{"compound": "V8Sn", "space_group": "I4/mmm", "system": "(101) surface, 8.6 Å film", "method": "r2SCAN+SOC", "density of states within about 0.2 eV of the Fermi level [states/eV per atom]": 1.058}
{"compound": "Sc4FeTe", "space_group": "C2/c", "system": "(001) surface, 7.6 Å film", "method": "HSE", "density of states within about 0.2 eV of the Fermi level [states/eV per atom]": 0.579}